With r²SCAN+rVV10, we obtain for a single gold adatom at a close-packed step of Cu(100) a step attachment energy at the ascending step edge, relative to the terrace (negative if bound to the step) of -0.365 eV. With r²SCAN+rVV10, we obtain for a single Mo adatom at an W-substituted close-packed step of Mo(110), with every second edge atom replaced by W (remark: the slab's magnetism may be an artefact; the added element's arrangement is assumed) a step attachment energy at the ascending step edge, relative to the terrace (negative if bound to the step) of -0.703 eV. Calculations on a single adatom of Ir at a step of type A (square microfacet) on Rh(111) with r²SCAN+rVV10 (remark: the adatom is metastable, as it's lower once it enters or rearranges the surface; the slab's magnetism may be an artefact) yield a step attachment energy at the ascending step edge, relative to the terrace (negative if bound to the step) of -1.425 eV. With r²SCAN+rVV10, we obtain for a single Ir adatom at a B-type step on Ir(111) with W in every other edge site (remark: the added element's arrangement is assumed) a step attachment energy at the ascending step edge, relative to the terrace (negative if bound to the step) of -1.326 eV. Calculations on a single W adatom at an A step (with a square microfacet) of Ru(0001) with GGA-PBEsol (remark: the adatom is metastable, as it's lower once it enters or rearranges the surface) yield a step attachment energy at the ascending step edge, relative to the terrace (negative if bound to the step) of -1.333 eV.